Calculated properties

1. Ge (germanium), N–vacancy pair (NGe–VGe), at the measured lattice, charge -2, spin 1/2, about Cs symmetry, nucleus: Ge with 4 Ge at 2.46 to 2.50 Å, 4.44 Å from the atom with the most spin, mean of 2 alike: HSE06 hybrid DFT (remark: probably depends on the cell's size; sensitive to the k-mesh; the isotropic part lacks core polarization) principal ⁷³Ge hyperfine value (smallest in size) -6.86 MHz, principal ⁷³Ge hyperfine value (middle in size) -6.91 MHz, principal ⁷³Ge hyperfine value (largest in size) -9.47 MHz
2. zinc blende Si<sub>0.5</sub>Ge<sub>0.5</sub>, Re replacing Si (ReSi), an ordered alloy, charge +1, spin 1, about Td symmetry, nucleus: Ge with 3 Si at 2.41 Å and 1 Re at 2.46 Å, 2.46 Å from the atom with the most spin, mean of 4 alike: HSE06 hybrid DFT (remark: a mean over unlike nuclei or directions; the isotropic part lacks core polarization) principal ⁷³Ge hyperfine value (smallest in size) 11.4 MHz, principal ⁷³Ge hyperfine value (middle in size) 11.4 MHz, principal ⁷³Ge hyperfine value (largest in size) 14.9 MHz